Simulation summary

When Hf4Te5S3 (Cm) is calculated with TM (remark: doubtful: it includes the strain energy of another functional's geometry), the energy relative to the composition-weighted average of HfS2 and HfTe2 in their P-3m1 forms is 23.02 meV per atom. We ran SCAN+rVV10 on a sheet of W2Mo3S2Se8 and found that its CBM depth below vacuum is 3.81 eV. We ran DFT (r2SCAN) on SrTeF6 (C2/m) and found that its E_form is -2.88 eV atom⁻¹. When a neutral Al vacancy (14-fold site) in Al6Cu3Ni2Co (Cmmm) (24-atom supercell, referenced to the pure elements) is calculated with DFT (LDA) (remark: doubtful: it includes the strain energy of another functional's geometry), the formation energy E_f is 2.36 eV. We ran DFT (r2SCAN) on TiNaCs2F6(110) (Fm-3m) (9.3 Å slab) and found that its max. atomic spin moment ms is 0.769 μB. We ran DFT-PBEsol on Ru3Ta2Ca (P4/mmm) and found that its bulk modulus B is 153 GPa. When an I substitutional on S (next to 4 Cu) in Cu4NaS4 (P-3m1) (25% I-doped) is calculated with DFT-PBEsol, the average nearest-neighbor distance at the 4-coordinate dopant site is 2.825 Å and the change in cell volume per atom is 12.08 %. When an Au substitutional on Zn in ZnN6 (C2) (25% Au-doped) is calculated with HISS, the theoretical largest energy gap near the Fermi level is 2.223 eV, the theoretical gap between the highest occupied and lowest unoccupied levels is 2.026 eV, the net μ_spin per cell is 1 μB and the max. atomic spin moment ms is 0.498 μB. We ran N12 on AlAu4 (P213) and found that its density of states within about 0.4 eV of the Fermi energy is 0.268 states/eV per atom. We ran hybrid DFT (HSE06) on Rh25Zr2 (Immm) (short dopant–dopant distance) (remark: doubtful: it includes the strain energy of another functional's geometry) and found that its defect–defect interaction energy (negative if attractive) is 0.449 eV. When BiZnFr (P-6m2) is calculated with DFT (r2SCAN), the E_form is -0.34 eV atom⁻¹. We ran hybrid DFT (HSE06) on the (100) surface of YPdAs (Pnma) (13.9 Å film) and found that its WF is 2.59 eV. We ran HSEsol on a neutral N interstitial defect in Sn3IrCa3 (P-1) (calculated in a cell of 28 atoms) and found that its density of states within about 0.4 eV of the Fermi energy is 0.340 states/eV per atom. We ran DFT (r2SCAN) on GaCo3Mg2(10-10) (P63/mmc) (8.4 Å slab) and found that its net magnetic moment μ is 0.75 μ_B/atom. We ran hybrid DFT (HSE06) on a (110) thin film of Zn2Pt3V (~8 Å slab cut parallel to the {110} planes of the tetragonal parent structure) and found that its theoretical E_gap is 0.00 eV. We ran optPBE-vdW on the (100) surface of BaSr2RhO5 (Immm) (7.6 Å film) and found that its net magnetic moment μ is 0.11 μ_B/atom.